Task: estimate the r2SCAN+rVV10 result for Si2HI in P21.
Answer: layer thickness d (between outermost atomic centres) 5.58 Å, interlayer spacing in the crystal 7.75 Å and minimum interlayer atom–atom distance 3.08 Å

Q: What does r2SCAN with HSE06 band edges give for substitutional magnesium on the indium site in Cu2In2TeS3 in #5 (in the growth that favours it most)?
A: The energy of formation for net charge 0 with the electron chemical potential at the VBM is 0.98 eV and the energy of formation for net charge -1 with the electron chemical potential at the VBM is 1.02 eV.